[r2SCAN meta-GGA] Ta3Zn (space group P4/nmm, No. 129): elastic shear modulus = 35 GPa, Young's modulus (Y) = 98 GPa
[r2SCAN meta-GGA] Lu3Cu5In2O10 (space group C2/m, No. 12): crystallographic density Dx = 7.16 g/cm3, energy relative to competing phases = 46 meV/atom, cohesive energy per atom = 5.31 eV per atom
[r²SCAN+rVV10] In2Se3 (space group P31m, No. 157): formation energy per atom = -0.63 eV per atom [experimental value: In2Se3 (hexagonal): formation enthalpy -343 kJ/mol]
[r2SCAN meta-GGA] ZrNbC2 (space group P63/mmc), (10-12) surface: workfunction = 4.73 eV